{"formula": "HfSiO4", "sg": "I41/amd", "case": "interstitial H, charge -1, C2h symmetry, local vibrational mode: the 2nd highest of 2, a bend or wag of H across its bonds to Si and Si", "xc": "RPBE at r²SCAN's lattice", "harmonic wavenumber [cm-1]": 1411}
{"formula": "Ga2O3", "sg": "C2/m", "case": "cleavage on the (100) plane, β-gallia-type structure, axes b < c < a, β = 104°, cut between atomic planes 1.83 Å apart, with O outermost on both sides", "xc": "r2SCAN", "unrelaxed separation energy at an opening displacement of 0.15 Å [J/m²]": 0.111, "unrelaxed separation energy at an opening displacement of 0.3 Å [J/m²]": 0.331, "unrelaxed separation energy at an opening displacement of 0.38 Å [J/m²]": 0.462, "unrelaxed separation energy at an opening displacement of 0.45 Å [J/m²]": 0.573, "unrelaxed separation energy at an opening displacement of 0.6 Å [J/m²]": 0.798, "unrelaxed separation energy at an opening displacement of 0.8 Å [J/m²]": 1.051}
{"formula": "amorphous InGaZnO₄", "case": "O atom (neighbours Ga at 1.81 Å (which has 4 O), Zn at 1.96 Å (4 O), In at 2.00 Å (4 O); 2.56 Å from the defect) at an O vacancy (charge +2; the missing O was bonded to 2 In and 1 Zn; nearest metals In at 2.0 Å, In at 2.1 Å, Zn at 2.8 Å, Zn at 3.5 Å and Ga at 3.6 Å)", "xc": "r²SCAN ΔSCF", "remark": "not checked against measurements; a learned potential made the glass; includes a lasting rearrangement of the glass; without the cell's charged background, about 0.2 eV higher per unit of positive charge", "O 1s core-level shift (CLS) from the mean O binding energy in the pristine film [eV]": 0.31}
{"formula": "an O vacancy with added H near the interface of amorphous HfO2 on amorphous InGaZn4O7", "case": "0.2 Å into the amorphous HfO2 from interface 1", "xc": "r2SCAN", "remark": "one site in one model; one charge is only metastable; the passivant doesn't stay bonded at the defect; includes a wider rearrangement of the stack; the same calculation in HSE06 missed its lab check", "thermodynamic charge-state transition energy (+3/+1) measured from the valence band top of amorphous InGaZn₄O₇ [eV]": 2.42}